Simulation summary

Q: What does PBEsol on r2SCAN geometries give for lithium diffusing interstitially in Ta in Im-3m, No. 229 (remark: not checked against measurements)?
A: The transition-state solution energy of Li, highest saddle, vs. elemental bulk Li is 4.20 eV.

Task: estimate the RPBE on r2SCAN geometries result for Ta migration by the interstitial mechanism in TiB2 in P6/mmm (remark: not checked against measurements; may not be converged with the cell's size).
Answer: transition-state solution energy of Ta, highest saddle, vs. elemental bulk Ta 14.76 eV

Q: What does r2SCAN give for silicon diffusing interstitially in ZrB2 in P6/mmm, No. 191 (remark: not checked against measurements; may not be converged with the cell's size; a lower path may be missing)?
A: The transition-state solution energy of Si, highest saddle, vs. elemental bulk Si is 11.77 eV.

Q: What does RPBE on r2SCAN geometries give for Mn migration by the interstitial mechanism in Zr in P63/mmc (remark: not checked against measurements)?
A: The transition-state solution energy of Mn, highest saddle, vs. elemental bulk Mn is 1.57 eV.

Q: What does r2SCAN give for Zn migration by the interstitial mechanism in W in Pm-3n (remark: not checked against measurements)?
A: The transition-state solution energy of Zn, highest saddle, vs. elemental bulk Zn is 7.14 eV.

Q: What does r2SCAN give for Os migration by the interstitial mechanism in WSi2 in I4/mmm (remark: not checked against measurements; may not be converged with the cell's size)?
A: The transition-state solution energy of Os, highest saddle, vs. elemental bulk Os is 9.30 eV.

Task: estimate the optB86b-vdW on r2SCAN geometries result for sodium diffusing interstitially in TaN in P-62m, No. 189 (remark: not checked against measurements; may not be converged with the cell's size).
Answer: transition-state solution energy of Na, highest saddle, vs. elemental bulk Na 10.94 eV